formula & symmetry & method & result \\
\hline
trigonal Hg5TeSe4 & P3m1, No. 156 & DFT-HSE06 & calculated band gap with spin-orbit coupling 0.00 eV \\
hexagonal CsNiCl3 & P6_3/mmc, No. 194 & r2SCAN+U+rVV10 & hole mass (in the ab plane) 5.0 m_e; hole mass (along c) 3.7 m_e \\
triclinic C8H10CuN6S2 & P-1, No. 2 & r2SCAN+rVV10 shifted to the HSE06 gap & refractive index at long wavelengths 1.80; electronic permittivity 3.26; refractive index at 589 nm 1.85; birefringence at long wavelengths 0.285; birefringence at 589 nm 0.321; Abbe number 23 \\
cubic TaMn4Al & F-43m, No. 216 & DFT-r2SCAN & quadrupole coupling size (Mn) 23.9 MHz; highest NQR line (Mn) 6.49 MHz; field gradient Vzz (Al) -0.33 ×10²¹ V/m²; field gradient's asymmetry (Al) 0.00; quadrupole coupling size (Al) 1.18 MHz; highest NQR line (Al) 0.355 MHz \\
orthorhombic PdRhVS4 & Imma, No. 74 & DFT-r2SCAN & magnetic moment 0.22 μB/atom \\
tetragonal Fe3Pd4Cu & I4/mmm, No. 139 & DFT-r2SCAN & quadrupole coupling size (Cu) 5.92 MHz; highest NQR line (Cu) 2.96 MHz \\
rhombohedral Y3MgPt8 & R3m, No. 160 & DFT-r2SCAN & reflectance (450 nm) 60 %; reflectance (550 nm) 60 %; reflectance (633 nm) 52 %; reflectance (650 nm) 50 % \\
orthorhombic BaCuBi3 & Pmn2_1, No. 31 & r2SCAN+rVV10 & mean Bader charge (Ba) 1.24 e; mean Bader charge (Cu) -0.17 e; mean Bader charge (Bi) -0.36 e \\
orthorhombic Ba2Ag3P4 & Ibam, No. 72 & DFT-r2SCAN & mean Bader basin volume (Ba) 26.1 Å³; mean Bader basin volume (Ag) 19.4 Å³; mean Bader basin volume (P) 24.1 Å³ \\
Ru2ZnSi & Cmcm & DFT-r2SCAN & field gradient Vzz (Ru) -2.17 ×10²¹ V/m²; field gradient's asymmetry (Ru) 0.44; quadrupole coupling size (Ru) 24.1 MHz; highest NQR line (Ru) 6.98 MHz; field gradient Vzz (Zn) -1.12 ×10²¹ V/m²; field gradient's asymmetry (Zn) 0.25 \\
tetragonal Ta3Mn3N & I4_1md, No. 109 & DFT-r2SCAN & plasma frequency 1.34 eV; rms Fermi velocity 1.57 ×10⁵ m/s; resistivity times mean free path 46.2 ×10⁻¹⁶ Ω m²; lowest plasma frequency 0.92 eV; highest plasma frequency 1.51 eV; resistivity times mean free path along best axis 37.1 ×10⁻¹⁶ Ω m² \\
monoclinic CaUMo4O16 & P2/c, No. 13 & DFT-r2SCAN & nearest neighbours (Mo–O) 1.71 Å; nearest neighbours (U–O) 1.80 Å; nearest neighbours (Ca–O) 2.32 Å \\
cubic ScFeNiAl & F-43m, No. 216 & DFT-r2SCAN & unscreened plasma energy of free electrons 1.93 eV; lowest plasmon 15.33 eV; plasmonic quality −ε1/ε2 at 633 nm 0.21; sunlight absorbed by an opaque piece 43 %; daylight through a 10 nm film 33 %; mean interband ε2 from 800 to 2500 nm 45 \\
monoclinic C4H12GaNO & P2_1/c, No. 14 & r2SCAN+rVV10 shifted to the HSE06 gap & refractive index at long wavelengths 1.59; electronic permittivity 2.54; refractive index at 589 nm 1.61; birefringence at long wavelengths 0.052; birefringence at 589 nm 0.055; Abbe number 56 \\
tetragonal MgW4Ir5 & P4/mmm, No. 123 & DFT-r2SCAN & states at the Fermi level 0.45 per eV per atom \\
tetragonal Sr2Pd4CuAs3 & P-4m2, No. 115 & DFT-r2SCAN & plasma frequency 4.00 eV; rms Fermi velocity 4.89 ×10⁵ m/s; resistivity times mean free path 15.9 ×10⁻¹⁶ Ω m²; lowest plasma frequency 3.08 eV; highest plasma frequency 4.39 eV; resistivity times mean free path along best axis 13.3 ×10⁻¹⁶ Ω m² \\
monoclinic Cs5Br2Cl3 & C2/m, No. 12 & r2SCAN+rVV10 shifted to the HSE06 gap & onset of direct absorption at 1 per μm 5.80 eV; calculated onset above band gap 0.07 eV; onset of direct absorption at 10 per μm 6.46 eV; direct absorption at 589 nm 0.00 per μm; efficiency of an ideal solar cell 0.5 μm thick by direct absorption 0.0 % \\
monoclinic C18H16BNO4 & Cc, No. 9 & r2SCAN+rVV10 & electron effective mass 31.00 m_e \\
monoclinic Ba6Ga2O & P2_1/c, No. 14 & DFT-r2SCAN & bulk modulus 18 GPa \\
trigonal Fr3ICl2 & P-3m1, No. 164 & r2SCAN+rVV10 & electron density of states mass 0.34 m_e; effective density of conduction states at 300 K 5.1e+18 per cm³; distance to the next conduction band 1.42 eV; hole mass 7.5 m_e; hole density of states mass 10 m_e; effective density of valence states at 300 K 8.4e+20 per cm³ \\
monoclinic C5H13NO & P2_1/c, No. 14 & r2SCAN+rVV10 shifted to the HSE06 gap & refractive index at 589 nm (along b) 1.57; refractive index at 589 nm (at 41° from a) 1.57; refractive index at 589 nm (at 31° from c) 1.59 \\
trigonal K3PaTa2O9 & P-3m1, No. 164 & DFT-r2SCAN & electrons per atom (filled shells, Ta 5d) 2.3; band centre from the valence band top (filled shells, Ta 5d) -3.44 eV; electrons per atom (filled shells, O 2p) 4.9; band centre from the valence band top (filled shells, O 2p) -2.00 eV \\
tetragonal Nb5MoSb2 & P-4m2, No. 115 & DFT-r2SCAN & calculated band gap 0.00 eV \\
trigonal CaRh2O6 & P-31m, No. 162 & DFT-r2SCAN & field gradient Vzz (Ca) -1.19 ×10²¹ V/m²; field gradient's asymmetry (Ca) 0.32; quadrupole coupling size (Ca) 1.18 MHz; highest NQR line (Ca) 0.250 MHz; field gradient Vzz (Rh) 1.29 ×10²¹ V/m²; field gradient's asymmetry (Rh) 0.55 \\